Formula & Symmetry & Case & Method & Remark & Energy of formation [eV per atom] & experiment \\
\hline
orthorhombic Hg$_2$CdS$_2$Se & Cmc2$_1$, No. 36 & - & PBEsol+D3(BJ) & doubtful: it includes the strain energy of another functional's geometry & -0.33 & - \\
trigonal Fe$_5$Si & P-3m1, No. 164 & - & WC & - & -0.24 & - \\
orthorhombic NbInH$_5$ & Imma, No. 74 & - & GGA-PBEsol & - & 0.27 & - \\
tetragonal Hf$_2$Si$_3$N$_5$ & I4/mmm, No. 139 & - & SCAN & doubtful: it includes the strain energy of another functional's geometry & -0.69 & - \\
orthorhombic La$_2$AsSe & Fmmm, No. 69 & - & GGA-PBEsol & - & -1.83 & - \\
orthorhombic Zr$_4$CN & Cmmm, No. 65 & - & HSE & doubtful: it includes the strain energy of another functional's geometry & -1.05 & - \\
rhombohedral SnGe$_{12}$Si & R3m, No. 160 & - & r²SCAN & - & 0.03 & - \\
tetragonal IrFeYSi$_2$ & I-4m2, No. 119 & - & HSE & - & -0.78 & - \\
monoclinic NbCdZnN$_3$ & Cm, No. 8 & - & SevenNet-0+D3(BJ) (machine-learned potential) & - & -0.33 & - \\
rhombohedral Co$_3$Fe$_2$Ni$_2$ & R3m, No. 160 & - & r²SCAN & - & 0.00 & - \\
trigonal Bi$_2$Ti$_3$ScP$_2$ & P-3m1, No. 164 & P3m1 chemical order, 2% hetero-pairs & rMS-RPBEl & doubtful: it includes the strain energy of another functional's geometry & -0.85 & - \\
CsScS2 & P63/mmc & - & GGA-PBEsol & - & -1.76 & - \\
Cs2BaTe2 & Ibam & - & r²SCAN & - & -1.48 & - \\
hexagonal Fe$_6$PtCo & P-6m2, No. 187 & - & LAK & not the ground state; doubtful: it includes the strain energy of another functional's geometry & -0.03 & - \\
hexagonal Sc$_2$KRbS$_4$ & P-6m2, No. 187 & - & LDA & - & -1.91 & - \\
tetragonal NiGdO$_2$ & P4/mmm, No. 123 & - & GGA-PBEsol & - & -2.20 & - \\
tetragonal KCsH$_2$I$_4$ & I422, No. 97 & - & GGA-PBEsol & - & -0.93 & - \\
cubic SnLa & Pm-3m, No. 221 & - & RPA@r²SCAN & - & -0.63 & - \\
tetragonal InHf$_2$Ge & P4/mmm, No. 123 & - & r²SCAN & - & -0.34 & - \\
SnGeS3 & P-31m & - & LDA & - & -0.40 & - \\
cubic MgSr$_3$O$_4$ & Pm-3m, No. 221 & - & HSE & - & -2.57 & - \\
ilmenite-type ZnTiO3 & R-3 & - & LDA & doubtful: it includes the strain energy of another functional's geometry & -2.71 & formation enthalpy = -309.1 kcal/mol, or -2.681 eV/atom (298 K) \\
monoclinic C$_{13}$H$_{10}$N$_4$S$_5$ & C2, No. 5 & - & r²SCAN+D3(BJ)-ATM & - & 0.09 & - \\
MoCo7 & P-6m2 & - & AM05 & doubtful: it includes the strain energy of another functional's geometry & 0.02 & - \\